According to r2SCAN+rVV10 with HSE06 band edges, I4/mmm CaO2(001) on R-3m NiBr2(0001) has a ΔE<sub>v</sub> (CaO<sub>2</sub> relative to NiBr<sub>2</sub>) of 0.80 eV and a ΔE<sub>c</sub> (CaO<sub>2</sub> relative to NiBr<sub>2</sub>) of 2.63 eV.
At the r2SCAN+rVV10 level, the tetragonal CuAlSe<sub>2</sub>(101)/chalcopyrite MgGeP<sub>2</sub>(101) heterointerface, lattice match 2 (remark: this method missed its lab check) shows a ΔE<sub>v</sub> (CuAlSe<sub>2</sub> relative to MgGeP<sub>2</sub>) of 0.35 eV and a ΔE<sub>c</sub> (CuAlSe<sub>2</sub> relative to MgGeP<sub>2</sub>) of 0.19 eV.
According to r2SCAN+rVV10 with HSE06 band edges, the trigonal CaMg<sub>2</sub>Sb<sub>2</sub>(0001)/tetragonal InGaAs<sub>2</sub>(100) [zincblende (110)] heterointerface has a ΔE<sub>v</sub> (CaMg<sub>2</sub>Sb<sub>2</sub> relative to InGaAs<sub>2</sub>) of 0.04 eV and a ΔE<sub>c</sub> (CaMg<sub>2</sub>Sb<sub>2</sub> relative to InGaAs<sub>2</sub>) of 0.66 eV.
According to r2SCAN+rVV10 with HSE06 band edges, I4/mmm Ba2PbO4(001) on P42/mnm GeO2(100) has a ΔE<sub>v</sub> (Ba<sub>2</sub>PbO<sub>4</sub> relative to GeO<sub>2</sub>) of 3.08 eV and a ΔE<sub>c</sub> (Ba<sub>2</sub>PbO<sub>4</sub> relative to GeO<sub>2</sub>) of 1.74 eV.
According to r2SCAN+rVV10 with HSE06 band edges, the orthorhombic MoO<sub>3</sub>(100)/rhombohedral LaCuO<sub>2</sub>(01-12) heterointerface has a ΔE<sub>v</sub> (MoO<sub>3</sub> relative to LaCuO<sub>2</sub>) of -2.30 eV and a ΔE<sub>c</sub> (MoO<sub>3</sub> relative to LaCuO<sub>2</sub>) of -2.92 eV.
According to r2SCAN+rVV10 with HSE06 band edges, the tetragonal HgCdTe<sub>2</sub>(001) [zincblende (100)]/orthorhombic YF<sub>3</sub>(010) heterointerface has a ΔE<sub>v</sub> (HgCdTe<sub>2</sub> relative to YF<sub>3</sub>) of 5.73 eV and a ΔE<sub>c</sub> (HgCdTe<sub>2</sub> relative to YF<sub>3</sub>) of -4.15 eV.
At the r2SCAN+rVV10 with HSE06 band edges level, the TiO<sub>2</sub>(101) [I4<sub>1</sub>/amd]/orthorhombic K<sub>2</sub>S<sub>3</sub>(100) heterointerface shows a ΔE<sub>v</sub> (TiO<sub>2</sub> relative to K<sub>2</sub>S<sub>3</sub>) of -2.84 eV and a ΔE<sub>c</sub> (TiO<sub>2</sub> relative to K<sub>2</sub>S<sub>3</sub>) of -1.61 eV.
According to r2SCAN+rVV10 with HSE06 band edges, the hexagonal BN(0001)/rhombohedral CdCN<sub>2</sub>(01-12) heterointerface has a ΔE<sub>v</sub> (BN relative to CdCN<sub>2</sub>) of -0.91 eV and a ΔE<sub>c</sub> (BN relative to CdCN<sub>2</sub>) of 1.01 eV.
According to r2SCAN+rVV10 with HSE06 band edges, the tetragonal BaTe<sub>2</sub>(101)/monoclinic Ba<sub>2</sub>ZnO<sub>3</sub>(001) heterointerface has a ΔE<sub>v</sub> (BaTe<sub>2</sub> relative to Ba<sub>2</sub>ZnO<sub>3</sub>) of 2.21 eV and a ΔE<sub>c</sub> (BaTe<sub>2</sub> relative to Ba<sub>2</sub>ZnO<sub>3</sub>) of -1.18 eV.
At the r2SCAN+rVV10 with HSE06 band edges level, P-1 CaGe2O5(010) on R-3 CaPtF6(12-32) shows a ΔE<sub>v</sub> (CaGe<sub>2</sub>O<sub>5</sub> relative to CaPtF<sub>6</sub>) of 0.71 eV and a ΔE<sub>c</sub> (CaGe<sub>2</sub>O<sub>5</sub> relative to CaPtF<sub>6</sub>) of 0.74 eV.
At the r2SCAN+rVV10 with HSE06 band edges level, C2/c Ta2O5(100) on R-3c AlF3(0001) shows a ΔE<sub>v</sub> (Ta<sub>2</sub>O<sub>5</sub> relative to AlF<sub>3</sub>) of 3.67 eV and a ΔE<sub>c</sub> (Ta<sub>2</sub>O<sub>5</sub> relative to AlF<sub>3</sub>) of -2.39 eV.
According to r2SCAN+rVV10 with HSE06 band edges, the cubic Ar(100)/orthorhombic Rh<sub>2</sub>O<sub>3</sub>(100) heterointerface has a ΔE<sub>v</sub> (Ar relative to Rh<sub>2</sub>O<sub>3</sub>) of -6.28 eV and a ΔE<sub>c</sub> (Ar relative to Rh<sub>2</sub>O<sub>3</sub>) of 1.57 eV.
According to r2SCAN+rVV10 with HSE06 band edges, the tetragonal Ca<sub>2</sub>ZnN<sub>2</sub>(001)/hexagonal MoTe<sub>2</sub>(0001) heterointerface has a ΔE<sub>v</sub> (Ca<sub>2</sub>ZnN<sub>2</sub> relative to MoTe<sub>2</sub>) of 0.50 eV and a ΔE<sub>c</sub> (Ca<sub>2</sub>ZnN<sub>2</sub> relative to MoTe<sub>2</sub>) of 0.89 eV.
According to r2SCAN+rVV10 with HSE06 band edges, the tetragonal InGaP<sub>2</sub>(100) [zincblende (110)]/cubic CsAu(100) heterointerface has a ΔE<sub>v</sub> (InGaP<sub>2</sub> relative to CsAu) of 0.03 eV and a ΔE<sub>c</sub> (InGaP<sub>2</sub> relative to CsAu) of 0.74 eV.
According to r2SCAN+rVV10 with HSE06 band edges, the antifluorite Li<sub>2</sub>O(111)/4H SiC(11-20) heterointerface has a ΔE<sub>v</sub> (Li<sub>2</sub>O relative to SiC) of -1.08 eV and a ΔE<sub>c</sub> (Li<sub>2</sub>O relative to SiC) of 2.44 eV.
At the HSE06 level, F-43m BeTe(110) on I-42d CuAlSe2(110) shows a ΔE<sub>v</sub> (BeTe relative to CuAlSe<sub>2</sub>) of 0.61 eV.